DFT results

beta-trisilicon tetranitride (P6₃/m), (C_Si–C_Si) defect complex, charge -1, spin 1/2, about C1 symmetry, nucleus: N with 1 C at 1.47 Å and 2 Si at 1.76 to 1.78 Å, 1.47 Å from the atom with the most spin by r2SCAN on HSE06 geometries (remark: this charge is never the stable one; in a test radical the isotropic part was over 25% off the all-electron value) -> isotropic ¹⁴N hyperfine coupling a 0.03 MHz, axial ¹⁴N hyperfine coupling b (A∥ = a + 2b) 2.28 MHz
sinoite (disilicon dinitride oxide), v_N, charge -2, spin 1/2, about C1 symmetry, nucleus: N with 3 Si at 1.68 to 1.88 Å, 1.88 Å from the atom with the most spin by DD-PBE0 on HSE06 geometries -> isotropic ¹⁴N hyperfine coupling a 39.7 MHz, axial ¹⁴N hyperfine coupling b (A∥ = a + 2b) 1.74 MHz, quadrupole coupling eQVzz/h of ¹⁴N -1.95 MHz, net spin on the atom (in its Voronoi cell) 0.050 electrons
gallium mononitride, Gaᵢ, charge +2, spin 1/2, about C3v symmetry, nucleus: N with 4 Ga at 1.93 to 1.95 Å, 5.85 Å from the atom with the most spin, mean of 3 alike by HSE06 -> isotropic ¹⁴N hyperfine coupling a 3.16 MHz, axial ¹⁴N hyperfine coupling b (A∥ = a + 2b) 0.38 MHz, net spin on the atom (in its Voronoi cell) 0.008 electrons, net s spin on the atom (in its PAW sphere) 0.001 electrons, net p spin on the atom (in its PAW sphere) 0.005 electrons
aluminium nitride, (v_Al–B_Al) defect complex, charge 0, spin 3/2, about C1 symmetry, nucleus: N with 3 Al at 1.85 Å, 3.42 Å from the atom with the most spin by DD-PBE0 on HSE06 geometries -> isotropic ¹⁴N hyperfine coupling a 9.61 MHz, axial ¹⁴N hyperfine coupling b (A∥ = a + 2b) 7.31 MHz, quadrupole coupling eQVzz/h of ¹⁴N 2.95 MHz, net spin on the atom (in its Voronoi cell) 0.467 electrons